Pd1 Sr2(100) (I4/mcm), 7.4 Å thick layer / SCAN+rVV10 / D(E) averaged from about 0.2 eV below to about 0.2 eV above E_F 0.463 states/eV per atom
P1 Pt6 Y2 (C2/m) / optB88-vdW (remark: doubtful: it includes the strain energy of another functional's geometry) / formation energy -0.99 eV atom⁻¹
MnHgSe2 (R-3m), (11-20) surface, 10.0 Å film / DFT-r2SCAN / work function φ 5.26 eV
C2 In1 Nb4 Si1 (P6̄m2), neutral niobium-site vacancy (site 2 of 2), 32-atom supercell / DFT-r2SCAN / average nearest-neighbor outward relaxation at the defect site 0.021 Å / maximum host-atom displacement Δr_max 0.123 Å
O4 Sr1 Te1 (I4₁/a), neutral tellurium-site vacancy, 24-atom host supercell, chemical potentials taken from the elemental phases / PET-OMat-S (machine-learned potential) / energy of formation 11.85 eV
Co3 Cu1 Ni3 (P6₃/m) / mBEEF / D(E) averaged from about 0.4 eV below to about 0.4 eV above E_F 0.897 states/eV per atom / degree of spin polarisation around E_F -67.13 % / max. atomic spin moment m_s 1.945 μB
BaCu2Al (P63/mmc) / HSEsol / D(E) averaged from about 0.2 eV below to about 0.2 eV above E_F 0.462 states/eV per atom
Sc1 Te1 (P4/nmm), neutral tellurium self-interstitial, Sc-rich environment, 32 atoms per supercell / DFT-HSE06 (remark: doubtful: it includes the strain energy of another functional's geometry) / energy of formation 4.25 eV
Cu1 Mn1 Zn6 (P4/mmm), iron replacing manganese, 1 in every 4 substituted / DFT-r2SCAN / a-axis length 3.908 Å / lattice parameter c 7.030 Å / average distance from the dopant site to its 12 nearest neighbors 2.670 Å / change in cell volume per atom -0.759 %
FeBiO4 (I41md), (110) surface, 4.8 Å film / DFT-HSE06 / theoretical E_g 0.86 eV
Ge1 S1 Se3 Zr1 (Cmc2₁) / rVV10 / mean atomic volume 24.8 Å^3/atom
N2 Rb1 V1 (Fd3̄m), arsenic replacing nitrogen, 1 in every 16 substituted / AM05 (remark: doubtful: it includes the strain energy of another functional's geometry) / substitutional energy 1.79 eV
rutile HfO₂ (P4₂/mnm) / HSE06+BSE / lowest direct exciton binding energy 0.552 eV / real part of the complex refractive index at 589 nm with excitonic effects 2.088 [observed: HfO2 (phase not stated): refractive index 1.95 (infrared)]
Mg8Bi (I4/mmm), (100) surface, 14.6 Å film / r²SCAN+SOC / work function φ 3.50 eV
Al4 Ge2 La3 (C2/m), tin replacing germanium, 1 in every 6 substituted / DFT-r2SCAN / D(E) averaged from about 0.4 eV below to about 0.4 eV above E_F 0.356 states/eV per atom
Br8 Nb3 (P3̄m1) / DFT (LDA) (remark: doubtful: it includes the strain energy of another functional's geometry) / formation energy -1.30 eV atom⁻¹